tetragonal K2PtBr4 (space group P4/mmm) by an independent-particle absorption spectrum (r2SCAN+rVV10, shifted to HSE06's gap) => birefringence (λ = 589 nm) 0.247, n at 589 nm 1.87, theoretical blueshift of the optical absorption onset from the electronic band gap 1.70 eV
cubic NiGaSi (space group F-43m), wavelength: 532, thickness: 10 by GGA-PBE => CIELAB chroma 18, solar-weighted absorptance of a planar surface 35 %, visible light transmittance of a 10 nm thick film 23 %, spectral width of the hyperbolic region 0.00 eV
Heusler Pd2TiSn (space group Fm-3m) by r²SCAN => density 9.53 g/cm³, energy relative to competing phases 25 meV per atom, cohesive energy of the solid 4.64 eV/atom, density of states at the Fermi energy 0.57 per eV per atom
tetragonal ordered Mg0.5Zn0.5Pd (space group P4/mmm) by r²SCAN => formation energy from the elements -0.66 eV/atom
tetragonal AgCu2SbTe4 (space group I-42m) by r²SCAN => formation energy from the elements -0.08 eV/atom
tetragonal Zr5AlSb2 (space group I4/mcm) by r2SCAN+rVV10 => spin polarization P of the electric current (P < 0 for minority spin) 0.0 %, root mean square Fermi velocity 3.49 10⁵ m/s, minimum directional plasma frequency 1.88 eV, product of bulk resistivity and electron mean free path 24.8 10⁻¹⁶ Ω m², (ρλ)_min (best transport axis) 13.2 10⁻¹⁶ Ω m², product of bulk resistivity and mean free path along the least favourable axis 44.0 10⁻¹⁶ Ω m²
orthorhombic KNa2BO3 (space group Pmmn) by r²SCAN => me* 0.52 m₀
Zn2(NH2)F3 (space group Cm) by HSE06 => theoretical energy gap 5.11 eV
Li3NiMoO5 (space group P-1) by derived from harmonic phonons (r2SCAN+U, with PBEsol+U's Born charges) => harmonic volumetric heat capacity at 298 K (r2SCAN+U) 3.51 MJ/(m³·K)
orthorhombic Rb2ScInO4 (space group Pmma) by r²SCAN => density 5.43 g/cm³, energy relative to competing phases 20 meV per atom, cohesive energy of the solid 4.73 eV/atom
trigonal CaLa2GeCl4 (space group P-3m1) by r2SCAN+rVV10 => theoretical Kane energy EP of the lowest direct interband transition 1.10 eV
trigonal Pt2Be2Si (space group P-3m1) by GGA-PBEsol => formation energy from the elements -0.46 eV/atom
rhombohedral NaNbN2 (space group R-3m) by r2SCAN+rVV10, averaged at 300 K => direction-averaged hole mass 0.40 m₀
Ti2Be17 (space group R-3m) by r²SCAN => magnetization M 0.00 μB/atom
tetragonal CsPd5BiS2 (space group I4mm) by r2SCAN+rVV10 => formation energy from the elements -0.46 eV/atom
tetragonal Li5Al6H5 (space group I4/mmm) by r2SCAN+rVV10, from the Fermi surface => average plasma frequency 7.11 eV